[GGA-PBEsol] Hf3VFe4 in P4/mmm: K0 = 192 GPa
[GGA-PBEsol] ZnSiN2 (zinc silicon nitride) in R-3m, cell parameters taken from ZnCN2: N(E) within ~0.2 eV of EF = 0.155 states/eV per atom, mean Fermi velocity ⟨vF⟩ = 3.276 10⁵ m/s
[r²SCAN] AgAl5 in P4/mmm: V/N = 16.1 Å³/atom
[GGA-PBEsol] CaAuZn3 in I4mm: K0 = 70 GPa
[r2SCAN+D3(BJ)] HfPt2S2Se4 in P-3m1: V/N = 22.0 Å³/atom
[optB88-vdW] half-Heusler TiPtGe in F-43m, [001], [110] shear strain component = +3.6%: mh* (harmonic average over directions) = 0.647 m_e, strain energy = 5.551 meV atom⁻¹, shear stress = 2.733 GPa
[DFT-LDA] HfNiSi3 in Cmmm: N(E) within ~0.2 eV of EF = 0.185 states/eV per atom
[GGA-PBEsol] TaSi5C6 in P-4m2: lowest optical-branch frequency at the BZ center (negative for an imaginary mode) = 103.2 cm^-1